Computed values

RuHfSc4 (space group P4/mmm) by GAM → near-Fermi-level density of states (DOS, window half-width ≈ 0.4 eV) 1.067 states/eV per atom
BaCa3Al8 (space group P3m1), neutral Ca vacancy (next to 12 Al and 4 Ca), 36-atom cell by HSEsol → near-Fermi-level density of states (DOS, window half-width ≈ 0.4 eV) 0.418 states/eV per atom
Pd5Se8 (space group I-4m2), neutral v_Pd (6-fold site), 26 atoms per supercell by LDA → near-Fermi-level density of states (DOS, window half-width ≈ 0.4 eV) 0.518 states/eV per atom
Sc5Si3 (space group P63/mcm), Hf substituting for Sc (8-fold site), 1 in 30 by r2SCAN+SOC → near-Fermi-level density of states (DOS, window half-width ≈ 0.4 eV) 0.616 states/eV per atom
BiLa3Se2 (space group P-3m1) by OFR2 → near-Fermi-level density of states (DOS, window half-width ≈ 0.4 eV) 0.533 states/eV per atom
Ir2CaSrSi2 (space group P4mm), Co_Ir, 1 out of 8 by HSE06 → near-Fermi-level density of states (DOS, window half-width ≈ 0.4 eV) 0.377 states/eV per atom
Sc4Ge3 (space group I-43d) by LDA (remark: doubtful: the average over energy may be far from the value at the Fermi level itself, and can even change the other way) → near-Fermi-level density of states (DOS, window half-width ≈ 0.4 eV) 0.504 states/eV per atom
NiCo2Te4 (space group I41/amd), neutral Ni-on-Co antisite, 28-atom cell by TM → near-Fermi-level density of states (DOS, window half-width ≈ 0.4 eV) 0.424 states/eV per atom
Ru2CoNi3Al6 (space group P3m1) by OFR2 → near-Fermi-level density of states (DOS, window half-width ≈ 0.4 eV) 0.490 states/eV per atom
AlB2-type UB2, La_U, 1 out of 12 by HISS → near-Fermi-level density of states (DOS, window half-width ≈ 0.4 eV) 0.393 states/eV per atom
CrMo2WN4 (space group P-6m2), O_N (next to 3 Mo and 3 W), 1 out of 16 by r²SCAN → near-Fermi-level density of states (DOS, window half-width ≈ 0.4 eV) 0.555 states/eV per atom
InZr6C (space group R-3), N_C, 1 out of 4 by HSE06 → near-Fermi-level density of states (DOS, window half-width ≈ 0.4 eV) 0.654 states/eV per atom
NbBe3 (space group R-3m), neutral v_Be (site 3 of 3), 48 atoms per supercell by r2SCAN+D3(BJ)-ATM → near-Fermi-level density of states (DOS, window half-width ≈ 0.4 eV) 0.334 states/eV per atom
Ru2Si (space group Pnma), Pb_Ru (site 1 of 2), 6.25% Pb doping by vdW-DF-cx → near-Fermi-level density of states (DOS, window half-width ≈ 0.4 eV) 0.766 states/eV per atom
Ti3HfC2Si2 (space group Pm), neutral v_Ti (site 3 of 3), 32 atoms per supercell by r2SCAN+SOC → near-Fermi-level density of states (DOS, window half-width ≈ 0.4 eV) 0.414 states/eV per atom
Mo3Rh (space group Pm-3n) by SCAN → near-Fermi-level density of states (DOS, window half-width ≈ 0.4 eV) 1.131 states/eV per atom
ordered Mg1.5Zn1.5La (space group R3m), neutral La_Mg (next to 4 La, 4 Mg and 6 Zn), 32 atoms per supercell by PBEsol → near-Fermi-level density of states (DOS, window half-width ≈ 0.4 eV) 0.517 states/eV per atom
Sc3ZnN2 (space group P63/mmc) by HSE06 → near-Fermi-level density of states (DOS, window half-width ≈ 0.4 eV) 0.342 states/eV per atom
TaSi2 (space group P3212), Sb_Si, 1 out of 18 by LDA → near-Fermi-level density of states (DOS, window half-width ≈ 0.4 eV) 0.303 states/eV per atom
Ni2ScP2 (space group P-3m1), Ta_Sc, 1 out of 6 by r2SCAN+SOC → near-Fermi-level density of states (DOS, window half-width ≈ 0.4 eV) 0.669 states/eV per atom
MgSc4RuGa2 (space group R-3m) by vdW-DF-cx → near-Fermi-level density of states (DOS, window half-width ≈ 0.4 eV) 0.474 states/eV per atom
Ti2NbHf2C5 (space group R-3m) by r²SCAN → near-Fermi-level density of states (DOS, window half-width ≈ 0.4 eV) 0.205 states/eV per atom
4Hc-TaSe2 (space group P63mc), Ge_Se (site 2 of 4), 12.5% Ge doping by rVV10 → near-Fermi-level density of states (DOS, window half-width ≈ 0.4 eV) 0.657 states/eV per atom
LaNb2Ni9 (space group C2/m), neutral Nb vacancy, 36-atom cell by HSE12s → near-Fermi-level density of states (DOS, window half-width ≈ 0.4 eV) 0.701 states/eV per atom
In2CeLa2 (space group Immm) by PBEsol (remark: doubtful) → near-Fermi-level density of states (DOS, window half-width ≈ 0.4 eV) 2.619 states/eV per atom
Co3ZnC (space group Pm-3m) by LDA → near-Fermi-level density of states (DOS, window half-width ≈ 0.4 eV) 1.062 states/eV per atom, spin polarization near the Fermi level -24.60 %, maximum atom-resolved spin moment 0.319 Bohr magnetons
AgBa2O3 (space group Immm), Na_Ag, 1 out of 5 by PBEsol → near-Fermi-level density of states (DOS, window half-width ≈ 0.4 eV) 0.108 states/eV per atom
Pd5Ti3 (space group P4/mmm) by BEEF-vdW → near-Fermi-level density of states (DOS, window half-width ≈ 0.4 eV) 0.833 states/eV per atom
NiTaSi (space group P-62m), As_Si (next to 3 Ni and 6 Ta), 11.1% As doping by HLE17 → near-Fermi-level density of states (DOS, window half-width ≈ 0.4 eV) 0.706 states/eV per atom
SnGa4Zn3Ba2 (space group P-4m2), neutral Ba_i, 30 atoms per supercell by r2SCAN+SOC → near-Fermi-level density of states (DOS, window half-width ≈ 0.4 eV) 0.277 states/eV per atom
RuO2 (space group C2/m) by BEEF-vdW → near-Fermi-level density of states (DOS, window half-width ≈ 0.4 eV) 0.665 states/eV per atom
GaAu4La2Si3 (space group P-4m2), neutral v_La, 30 atoms per supercell by TM → near-Fermi-level density of states (DOS, window half-width ≈ 0.4 eV) 0.411 states/eV per atom